Computed values

DFT-PBEsol gives a two-dimensional (2D) nanosheet of NbMoO₄ (remark: doubtful: the cell and its end members may not have kept one structure) an energy of mixing from MoO2 and NbO2 as such sheets of -2.167 meV/atom.
DFT-PBEsol gives orthorhombic lutetium sesquiselenide in Immm a calculated smallest direct gap of 1.652 eV.
MS2 predicts that a (001) thin film of molybdenum (~8 Å thick) has a density of states within about 0.2 eV of the Fermi level of 1.365 states/eV per atom.
MACE-MPA-0 (machine-learned potential) predicts that monoclinic Pt₂NiTe₃ in C2/m has a volume of 23.0 Å³ per atom.
rVV10 predicts that bismuth at the tellurium position (BiTe) (site 2 of 4) in monoclinic WTiMo₂Te₈ in Cm (1 out of 16) (remark: doubtful: the average over energy may be far from the value at the Fermi level itself, and can even change the other way) has a density of states within about 0.4 eV of the Fermi level of 0.450 states/eV per atom.
DFT-PBEsol gives a (112̄0) slab of trigonal ordered CdSe₀.₅Te₀.₅ in P3m1 (6.7 Å thick film) an electron affinity of 3.91 eV.
PET-OMAD-S (machine-learned potential) predicts that As substituting for P in MoP in P3m1 (1 in 18) has a substitution energy of 1.06 eV.
HSE06@PBE predicts that monoclinic ordered In₀.₅Ga₀.₅Se in Cm has a calculated band gap of 1.38 eV.
DFT-PBEsol predicts that a (100) slab of orthorhombic ordered Hf₀.₅Ti₀.₅O₂ in Pmn2₁ (7.8 Å thick film) has a mean distance to the nearest neighbour of 1.845 Å, a distance between the film's outermost nuclei of 6.200 Å and a shortest distance between two atoms of 1.787 Å.
HSE06+D3(BJ) predicts that a (112̄0) slab of trigonal Be₂BiI in P3m1 (4.1 Å thick film) (remark: doubtful: the cells may differ in a second way, such as a distortion that only some of them made, so their differences needn't come from the stated change) has a calculated smallest direct gap of 2.995 eV.
MACE-MPA-0 (machine-learned potential) predicts that a neutral vacancy on the oxygen sublattice (VO) in magnesium monoxide (Mg-rich limit, 54-atom supercell) has a formation energy of 1.76 eV.
AM05 predicts that a neutral vacancy on the cesium sublattice (VCs) in tetragonal CsRbO in I4̄m2 (-0.5% biaxial strain in the (001) plane, 24-atom supercell) has a calculated widest gap near the Fermi level of 1.733 eV and a calculated gap between filled and empty levels of 0.000 eV.
HSE06@PBE gives the (100) surface of AlTaO4 in C2/m (5.8 Å film) an ionization energy of 8.86 eV.
PBE0@PBE predicts that a (112̄0) slab of trigonal ordered Cd₀.₅Zn₀.₅Te in P3m1 (6.6 Å thick film) has an ionization energy of 6.32 eV.
r2SCAN+rVV10 predicts that a neutral nickel-on-iron antisite (NiFe) in L10 NiFe in P4/mmm (supercell size: 32 atoms) has a density of states within about 0.4 eV of the Fermi level of 0.571 states/eV per atom, a spin polarisation near the Fermi level of -55.90 %, a net spin moment of the cell of 53.9 μB and a largest spin moment on one atom of 2.965 μB.
DFT-PBEsol predicts that platinum at the gold position (PtAu) in purple plague (Al₂Au) (1 out of 8) has a lattice constant a of 5.988 Å, a mean distance from the doped site to its 8 nearest neighbours of 2.542 Å and a change in volume per atom of -0.613 %.
DFT-PBE gives rhombohedral Ta₅NbFe₇ in R3m a magnetic moment of 0.67 μB per atom.
DFT-PBE gives silver at the strontium position (AgSr) in hexagonal Sr₂Sc₂CAs₂ in P6̄m2 (1 out of 8) a density of states within about 0.4 eV of the Fermi level of 0.362 states/eV per atom.
PET-OMat-S (machine-learned potential) gives a (010) slab of orthorhombic ordered NbW₀.₅Mo₁.₅ in Cmm2 (6.8 Å thick film) a surface energy of 2.66 J/m².
DFT-PBEsol predicts that In substituting for W (site 2 of 2) in WN in P63/mmc (1 in 16) (remark: doubtful: it includes the strain energy of another functional's geometry) has a substitution energy of 2.32 eV.
DFT-PBE predicts that the (10-10) surface of hcp Ru in P63/mmc (9.3 Å film) (remark: doubtful: it includes the strain energy of another functional's geometry) has a surface energy of 3.00 J/m².
HSE06@PBE gives a (010) slab of monoclinic AlBN₂ in Cm (5.3 Å thick film) a calculated smallest direct gap of 3.364 eV.
MACE-MPA-0 (machine-learned potential) gives tetragonal Ba₂RuTaO₆ in P4/mmm a volume of 14.0 Å³ per atom.
DFT-r2SCAN gives a (110) slab of orthorhombic KHg₂ in Imma (10.8 Å thick film) a distance between the film's outermost nuclei of 10.10 Å.
r2SCAN+rVV10 predicts that a (112̄0) slab of rhombohedral ordered Ga₀.₄In₀.₆As in R3m (8.4 Å thick film) has an ionization energy of 5.20 eV.
SevenNet-l3i5 (machine-learned potential) predicts that a neutral vacancy on the zirconium sublattice (VZr) in a sheet of ZrTaS₄ (supercell size: 36 atoms, reference: pure elements) has a formation energy of 4.41 eV.
DFT (LDA) predicts that a two-dimensional (2D) nanosheet of hexagonal MoSSe in P6₃mc (2 layers thick) (remark: doubtful) has an ionization energy of 4.50 eV.
PBE0@PBE predicts that orthorhombic TlPbBr₃ in Pnma has a calculated band gap of 4.24 eV.
HSE06@PBE predicts that monoclinic ordered Al₁.₅In₀.₅O₃ in Pc has a calculated band gap of 4.96 eV.
DFT-PBE gives tetragonal WGeSi in I4mm a density of states within about 0.2 eV of the Fermi level of 0.147 states/eV per atom and a mean Fermi velocity of 5.059 10⁵ m/s.
r2SCAN+D3(BJ) gives a two-dimensional (2D) nanosheet of tetradymite-type Bi₂SeTe₂ in R3̄m (2 layers thick) an electron affinity of 4.54 eV.
DFT-PBEsol gives carbon at the nitrogen position (CN) in gamma-trigermanium tetranitride (1 out of 16) a lattice constant a of 8.259 Å, a mean distance from the doped site to its 4 nearest neighbours of 1.988 Å and a change in volume per atom of 0.954 %.